Calculated properties

| formula | space group | functional | energy of formation [eV/atom] |
|---|---|---|---|
| RuAl2 | P4/mmm | r²SCAN | -0.56 |